Calculated properties

Pt2Au4Zn (space group I4/mmm) | r2SCAN | calculated energy band gap: 0.00 eV